| formula | space group | method | remark | formation energy [eV/atom] |
|---|---|---|---|---|
| ordered Sc0.4In0.2Al0.4N | I4mm | MS1 | - | -1.08 |
| CaMgHf2O6 | Imm2 | r²SCAN+D3(BJ)-ATM | doubtful: it includes the strain energy of another functional's geometry | -3.50 |
| InSiS3 | P-31m | SevenNet-l3i5+D3(BJ) (machine-learned potential) | - | -0.69 |
| Mo3Ir | P2/m | HSE06 | doubtful: it includes the strain energy of another functional's geometry | 0.05 |
| LaSc2Si3 | P4/mmm | LDA | - | -0.57 |
| HfZr2S2Se2Te2 | Cm | HSE06+D3(BJ) | - | -1.46 |
| CsYIn2I4Br2 | P1 | MACE-MPA-0 (machine-learned potential) | - | -1.34 |
| ordered ZnS0.25Se0.75 | P-4m2 | PET-MAD-S 1.6 (machine-learned potential) | - | -0.90 |
| Mg3Cd3Se5Te | P3m1 | optB88-vdW | doubtful: it includes the strain energy of another functional's geometry | -0.92 |
| PbAg2SiS3Se | P1 | AM05 | - | -0.37 |
| Mg2PtRhCu4 | I4/mmm | MS2 | doubtful: it includes the strain energy of another functional's geometry | -0.25 |
| MgZnPbSnS4 | P2/m | MACE-MPA-0 (machine-learned potential) | - | -0.66 |
| Ra2LaPO6 | Fm-3m | optB88-vdW | - | -2.95 |
| LuVS4 | C2/c | BEEF-vdW | doubtful: it includes the strain energy of another functional's geometry | -1.15 |
| LaMgAg2In2 | P-3m1 | r2SCAN | - | -0.37 |
| Sr3In4 | Immm | r²SCAN+SOC | - | -0.56 |
| Ag2Bi2SeSF4 | Amm2 | PBEsol | - | -1.29 |
| Ag2HgSnS2TeSe | P1 | r²SCAN+D3(BJ) | - | -0.27 |
| MnAlSn | Pnma | SCAN | doubtful: it includes the strain energy of another functional's geometry | 0.14 |
| HgGeF6 | R-3 | r2SCAN | - | -2.28 |
| Ba2YAu5S6 | C2/m | PET-MAD-S 1.6 (machine-learned potential) | - | -1.09 |
| Sc3In3ZrSe8 | R-3m | optB88-vdW | doubtful: it includes the strain energy of another functional's geometry | -1.30 |
| Hf2CuGe | P4/mmm | MACE-MPA-0 (machine-learned potential) | - | -0.32 |
| NaScTe2 | P63/mmc | r2SCAN | - | -1.40 |
| HfTi2Zn3 | P-3m1 | MS-B86bl | doubtful: it includes the strain energy of another functional's geometry | -0.22 |
| Pb7HgTe8 | Pmmm | HSE06 | - | -0.40 |
| In2Al2N3As | R3m | PBEsol | - | -0.47 |
| Ca3La3Rh3PdPt2 | C2 | r²SCAN+SOC | doubtful: it includes the strain energy of another functional's geometry | -0.79 |
| SrAu2In5 | C2/m | PBEsol | - | -0.37 |
| CoZnSi | P21/m | AM05 | - | -0.31 |
| ordered Sc2TiMg0.5Zn0.5N | I4/mmm | HSE06 | - | -0.89 |
| In2Ga3AlP6 | Pmm2 | PET-MAD-S 1.6 (machine-learned potential) | - | -0.49 |